Compound & Space group & experimental value & Functional & Computed least direct gap [eV] \\
\hline
γ-trisilicon tetranitride & #227 & band gap 4.8 eV (c (cubic)) & HSE06 & 4.80 \\
CsBaAs$_2$P$_5$ & #4 & - & PBEsol & 1.50 \\
half-Heusler LiMgSb & - & - & HSE06 & 2.46 \\
pyrite-type ruthenium(IV) sulfide & #205 & smallest direct gap 1.85 eV & r2SCAN & 1.14 \\
Li$_2$PbGeO$_4$ & #121 & - & HSE06 & 4.35 \\
CsAuBrCl$_2$ & #123 & - & HSE06 & 0.63 \\
PbHgF$_6$ & #148 & - & HSE06 & 3.09 \\
Mg$_3$Cl$_5$F & #157 & - & HSE06 & 6.86 \\
PaCl$_4$F & #2 & - & HSE06 & 3.96 \\
Li2ZnB2O5 & Cm & - & HSE06 & 5.98 \\
SbPO$_3$F$_4$ & #156 & - & r2SCAN+D4 & 3.95 \\
Li5CrBr8 & Cmmm & - & r2SCAN & 2.50 \\
Be3P2 & Ia-3 & - & r2SCAN+rVV10 & 1.17 \\
CsYZnTe3 & R3m & - & HSE06 & 1.93 \\
BaZnF$_4$ (barium zinc fluoride) & #36 & - & HSE06 & 7.16 \\
CoCr$_2$O$_7$ & #167 & - & r2SCAN+U & 1.84 \\